Simulation summary

## orthorhombic SnAuNi (space group Pnma)
DFT (r2SCAN) results
spectral reflectance R(λ) at 450 nm: 54 %
spectral reflectance R(λ) at 550 nm: 51 %
spectral reflectance R(λ) at 633 nm: 56 %
spectral reflectance R(λ) at 650 nm: 57 %

## orthorhombic Au6AgMg5 (space group Immm)
DFT (r2SCAN) results
spectral reflectance R(λ) at 450 nm: 85 %
spectral reflectance R(λ) at 550 nm: 85 %
spectral reflectance R(λ) at 633 nm: 84 %
spectral reflectance R(λ) at 650 nm: 83 %

## tetragonal Ni6MoMg (space group P4/mmm)
DFT (r2SCAN) results
spectral reflectance R(λ) at 450 nm: 68 %
spectral reflectance R(λ) at 550 nm: 68 %
spectral reflectance R(λ) at 633 nm: 68 %
spectral reflectance R(λ) at 650 nm: 68 %

## orthorhombic SnGaKTe3 (space group Cmcm)
r²SCAN+rVV10 results
spectral reflectance R(λ) at 450 nm: 38 %
spectral reflectance R(λ) at 550 nm: 36 %
spectral reflectance R(λ) at 633 nm: 35 %
spectral reflectance R(λ) at 650 nm: 35 %

## tetragonal Zr2AuO2 (space group I4/mmm)
DFT (r2SCAN) results
spectral reflectance R(λ) at 450 nm: 18 %
spectral reflectance R(λ) at 550 nm: 42 %
spectral reflectance R(λ) at 633 nm: 50 %
spectral reflectance R(λ) at 650 nm: 52 %

## monoclinic In3ZnMg2 (space group Cm)
DFT (r2SCAN) results
spectral reflectance R(λ) at 450 nm: 84 %
spectral reflectance R(λ) at 550 nm: 86 %
spectral reflectance R(λ) at 633 nm: 84 %
spectral reflectance R(λ) at 650 nm: 84 %

## monoclinic InAu11Ca (space group C2/m)
DFT (r2SCAN) results
spectral reflectance R(λ) at 450 nm: 51 %
spectral reflectance R(λ) at 550 nm: 68 %
spectral reflectance R(λ) at 633 nm: 75 %
spectral reflectance R(λ) at 650 nm: 76 %

## CaHfTiPt2 (space group I-4m2)
DFT (r2SCAN) results
spectral reflectance R(λ) at 450 nm: 37 %
spectral reflectance R(λ) at 550 nm: 45 %
spectral reflectance R(λ) at 633 nm: 44 %
spectral reflectance R(λ) at 650 nm: 44 %

## orthorhombic GaPt4Sc2Si (space group Amm2)
DFT (r2SCAN) results
spectral reflectance R(λ) at 450 nm: 47 %
spectral reflectance R(λ) at 550 nm: 48 %
spectral reflectance R(λ) at 633 nm: 50 %
spectral reflectance R(λ) at 650 nm: 50 %

## trigonal Al4Ti8CO3 (space group P-3m1)
DFT (r2SCAN) results
spectral reflectance R(λ) at 450 nm: 48 %
spectral reflectance R(λ) at 550 nm: 53 %
spectral reflectance R(λ) at 633 nm: 54 %
spectral reflectance R(λ) at 650 nm: 55 %

## tetragonal ordered Hf0.25Zr0.75Zn (space group P4/mmm)
DFT (r2SCAN) results
spectral reflectance R(λ) at 450 nm: 53 %
spectral reflectance R(λ) at 550 nm: 57 %
spectral reflectance R(λ) at 633 nm: 55 %
spectral reflectance R(λ) at 650 nm: 54 %

## hexagonal Ru12Zr2Si7 (space group P-6)
DFT (r2SCAN) results
spectral reflectance R(λ) at 450 nm: 56 %
spectral reflectance R(λ) at 550 nm: 56 %
spectral reflectance R(λ) at 633 nm: 55 %
spectral reflectance R(λ) at 650 nm: 55 %

## monoclinic TiCuKSeS2 (space group P2_1/m)
DFT (r2SCAN) results
spectral reflectance R(λ) at 450 nm: 23 %
spectral reflectance R(λ) at 550 nm: 33 %
spectral reflectance R(λ) at 633 nm: 33 %
spectral reflectance R(λ) at 650 nm: 33 %

## rhombohedral Cu5Ge2 (space group R-3m)
DFT (r2SCAN) results
spectral reflectance R(λ) at 450 nm: 36 %
spectral reflectance R(λ) at 550 nm: 50 %
spectral reflectance R(λ) at 633 nm: 83 %
spectral reflectance R(λ) at 650 nm: 85 %

## NiPtIn4 (space group P4/mmm)
DFT (r2SCAN) results
spectral reflectance R(λ) at 450 nm: 57 %
spectral reflectance R(λ) at 550 nm: 49 %
spectral reflectance R(λ) at 633 nm: 56 %
spectral reflectance R(λ) at 650 nm: 58 %

## orthorhombic In5Pd6Ca (space group Cmmm)
DFT (r2SCAN) results
spectral reflectance R(λ) at 450 nm: 44 %
spectral reflectance R(λ) at 550 nm: 47 %
spectral reflectance R(λ) at 633 nm: 51 %
spectral reflectance R(λ) at 650 nm: 52 %

## tetragonal Zn3Pd2Zr (space group P4mm)
DFT (r2SCAN) results
spectral reflectance R(λ) at 450 nm: 44 %
spectral reflectance R(λ) at 550 nm: 53 %
spectral reflectance R(λ) at 633 nm: 60 %
spectral reflectance R(λ) at 650 nm: 61 %

## tetragonal NiAgTe (space group P4/nmm)
DFT (r2SCAN) results
spectral reflectance R(λ) at 450 nm: 47 %
spectral reflectance R(λ) at 550 nm: 41 %
spectral reflectance R(λ) at 633 nm: 33 %
spectral reflectance R(λ) at 650 nm: 32 %

## monoclinic InY2Si (space group P2_1/m)
DFT (r2SCAN) results
spectral reflectance R(λ) at 450 nm: 43 %
spectral reflectance R(λ) at 550 nm: 42 %
spectral reflectance R(λ) at 633 nm: 41 %
spectral reflectance R(λ) at 650 nm: 41 %

## rhombohedral In2YbP2 (space group R-3m)
DFT (r2SCAN) results
spectral reflectance R(λ) at 450 nm: 41 %
spectral reflectance R(λ) at 550 nm: 34 %
spectral reflectance R(λ) at 633 nm: 31 %
spectral reflectance R(λ) at 650 nm: 31 %

## YMg2Ag4Zn (space group R-3m)
DFT (r2SCAN) results
spectral reflectance R(λ) at 450 nm: 61 %
spectral reflectance R(λ) at 550 nm: 59 %
spectral reflectance R(λ) at 633 nm: 66 %
spectral reflectance R(λ) at 650 nm: 68 %

## hexagonal Al3PtY3Si2 (space group P-62m)
DFT (r2SCAN) results
spectral reflectance R(λ) at 450 nm: 50 %
spectral reflectance R(λ) at 550 nm: 51 %
spectral reflectance R(λ) at 633 nm: 50 %
spectral reflectance R(λ) at 650 nm: 51 %

## tetragonal AlZnPdRh (space group P4mm)
DFT (r2SCAN) results
spectral reflectance R(λ) at 450 nm: 44 %
spectral reflectance R(λ) at 550 nm: 50 %
spectral reflectance R(λ) at 633 nm: 53 %
spectral reflectance R(λ) at 650 nm: 53 %

## La4SnAsSe2 (space group P2/m)
r²SCAN+rVV10 results
spectral reflectance R(λ) at 450 nm: 33 %
spectral reflectance R(λ) at 550 nm: 30 %
spectral reflectance R(λ) at 633 nm: 30 %
spectral reflectance R(λ) at 650 nm: 30 %

## SrNiRhAs2 (space group P4/nmm)
DFT (r2SCAN) results
spectral reflectance R(λ) at 450 nm: 35 %
spectral reflectance R(λ) at 550 nm: 52 %
spectral reflectance R(λ) at 633 nm: 55 %
spectral reflectance R(λ) at 650 nm: 56 %

## orthorhombic Al5CuRhLa (space group Imm2)
DFT (r2SCAN) results
spectral reflectance R(λ) at 450 nm: 56 %
spectral reflectance R(λ) at 550 nm: 59 %
spectral reflectance R(λ) at 633 nm: 57 %
spectral reflectance R(λ) at 650 nm: 57 %

## Ca3Pt2Si4 (space group C2/m)
DFT (r2SCAN) results
spectral reflectance R(λ) at 450 nm: 42 %
spectral reflectance R(λ) at 550 nm: 43 %
spectral reflectance R(λ) at 633 nm: 50 %
spectral reflectance R(λ) at 650 nm: 51 %

## monoclinic SnZnIrCa (space group C2/m)
DFT (r2SCAN) results
spectral reflectance R(λ) at 450 nm: 47 %
spectral reflectance R(λ) at 550 nm: 47 %
spectral reflectance R(λ) at 633 nm: 57 %
spectral reflectance R(λ) at 650 nm: 58 %

## CaZrZn (space group I4/mmm)
DFT (r2SCAN) results
spectral reflectance R(λ) at 450 nm: 50 %
spectral reflectance R(λ) at 550 nm: 62 %
spectral reflectance R(λ) at 633 nm: 60 %
spectral reflectance R(λ) at 650 nm: 61 %

## tetragonal Ag4CuPd5 (space group P4/mmm)
DFT (r2SCAN) results
spectral reflectance R(λ) at 450 nm: 50 %
spectral reflectance R(λ) at 550 nm: 56 %
spectral reflectance R(λ) at 633 nm: 60 %
spectral reflectance R(λ) at 650 nm: 61 %

## orthorhombic InAg6Ca5 (space group Immm)
DFT (r2SCAN) results
spectral reflectance R(λ) at 450 nm: 64 %
spectral reflectance R(λ) at 550 nm: 70 %
spectral reflectance R(λ) at 633 nm: 73 %
spectral reflectance R(λ) at 650 nm: 74 %

## orthorhombic SnPdPr (space group Pnma)
DFT (r2SCAN) results
spectral reflectance R(λ) at 450 nm: 39 %
spectral reflectance R(λ) at 550 nm: 42 %
spectral reflectance R(λ) at 633 nm: 44 %
spectral reflectance R(λ) at 650 nm: 44 %